{"formula": "BaAu5", "sg": "P6/mmm", "xc": "r2SCAN", "frequency of the highest optical mode at q = 0 neglecting LO–TO splitting [cm⁻¹]": 159, "lowest optical phonon frequency [cm⁻¹]": 49, "in-phase vibration frequency of Ba and its periodic replicas [cm⁻¹]": 77}
{"formula": "Cs2AgScCl6", "sg": "Fm-3m", "xc": "r²SCAN+rVV10", "frequency of the highest optical mode at q = 0 neglecting LO–TO splitting [cm⁻¹]": 306, "wavenumber of the most intense Raman band in the 120–400 cm⁻¹ region [cm⁻¹]": 306, "differential Raman cross-section per unit volume of the most intense peak between 120 and 400 cm⁻¹ [10⁻⁹ per cm and steradian]": 233.5, "Raman efficiency summed over all non-longitudinal modes between 120 and 400 cm⁻¹ [10⁻⁹ per cm and steradian]": 316.3, "area fraction of the most intense Raman band in the 120–400 cm⁻¹ range among all bands above 50 cm⁻¹ (excluding longitudinal modes) [%]": 72}